First-principles data

rhodium (Fm-3m), random substitution of rhodium by iridium, 5.8 per 100 lattice sites | PBEsol | volumetric mass density: 13.3 g/cm³ | volume change relative to the perfect crystal with the same number of lattice sites (uncertainty at least 0.5 percentage points): 0.3 %